Calculated properties

Compound	Case	Functional	Remark	Result
2H-MoSe2 (P63/mmc) with Cl on 2.08% of the Se sites (6.7×10²⁰ cm⁻³)	bulk layered crystal, periodic array of neutral dopants, at the undoped r2SCAN+rVV10 lattice, site symmetry 3m, no spin-orbit coupling	LAK on r2SCAN+rVV10 geometries	not checked against measurements; another form is close in energy, and other methods may prefer it; its carriers are neither clearly free nor bound	energy of the conduction valley at 0.25 of the way from K to H relative to the band edge in the undoped host 0.172 eV; valence-band maximum minus the K valence-valley energy, undoped host 0.315 eV; change on doping in the depth of the valence valley at K below the valence band edge -0.006 eV
2H-WSe2 (P63/mmc) with F on 6.25% of the Se sites (2.0×10²¹ cm⁻³)	bulk layered crystal, periodic array of neutral dopants, at the undoped r2SCAN+rVV10 lattice, site symmetry m, no spin-orbit coupling	r2SCAN on r2SCAN+rVV10 geometries	not checked against measurements; another form is close in energy, and other methods may prefer it	energy of the conduction valley at 0.25 of the way from K to H relative to the band edge in the undoped host 0.255 eV; change on doping in the energy of the conduction valley at 0.25 of the way from K to H relative to the band edge 0.005 eV; valence-band maximum minus the K valence-valley energy, undoped host 0.224 eV; change on doping in the depth of the valence valley at K below the valence band edge -0.002 eV
2H-WSe2 (P63/mmc) with S on 6.25% of the Se sites (2.0×10²¹ cm⁻³)	bulk layered crystal, periodic array of neutral dopants, at the undoped r2SCAN+rVV10 lattice, no spin-orbit coupling	TASK on r2SCAN+rVV10 geometries	not checked against measurements	energy of the conduction valley at 0.25 of the way from K to H relative to the band edge in the undoped host 0.096 eV; valence-band maximum minus the K valence-valley energy, undoped host 0.222 eV; change on doping in the depth of the valence valley at K below the valence band edge 0.040 eV
Re-doped 2H-WSe2 (P63/mmc) with 3.12% of W sites substituted (5.0×10²⁰ cm⁻³)	bulk, neutral dopants in a periodic supercell, pristine r2SCAN+rVV10 lattice constants, C2v site symmetry, SOC neglected	r2SCAN on r2SCAN+rVV10 geometries	not checked against measurements; another form is close in energy, and other methods may prefer it	energy of the conduction valley at 0.25 of the way from K to H relative to the band edge in the undoped host 0.255 eV; valence-band maximum minus the K valence-valley energy, undoped host 0.225 eV; change on doping in the depth of the valence valley at K below the valence band edge -0.013 eV
2H-WS2 (P63/mmc) with V on 3.12% of the W sites (5.7×10²⁰ cm⁻³)	bulk layered crystal, periodic array of neutral dopants, at the undoped r2SCAN+rVV10 lattice, no spin-orbit coupling	r2SCAN on r2SCAN+rVV10 geometries	not checked against measurements	energy of the conduction valley at 0.25 of the way from K to H relative to the band edge in the undoped host 0.168 eV; change on doping in the energy of the conduction valley at 0.25 of the way from K to H relative to the band edge -0.031 eV